{"compound": "VCr2Si6", "space_group": "C222", "system": "(201) surface", "method": "r2SCAN", "γ_surf [J/m²]": 1.90}